DFT results

compound	space group	case	theory	Mg intercalation capacity [mAh/g]
MnV₂O₇	C2, No. 5	element: Mg	derived from the filling of voids (a learned potential's choice of filling)	183